With PW6B95-D3(BJ)//ωB97X-D3(BJ), we obtain for the gas-phase oxidative addition Rh(C2H4)2(acac) + HF → RhH(C2H4)2(acac)F (acac: acetylacetonate) (remark: the same calculation in ωB97M-V missed its lab check on activation energies) a ΔH‡(298 K) relative to separated reactants on the singlet surface of 159.1 kJ mol⁻¹.
With ωB97M-V//ωB97X-D3(BJ), we obtain for the gas-phase conversion of Ta(CH3)3(OH)Cl to Ta(CH3)3(OH)2 via protonolysis by H2O with release of HCl (remark: this method missed its lab check on activation energies) a ΔH‡(298 K) relative to separated reactants on the singlet surface of 28.4 kJ mol⁻¹.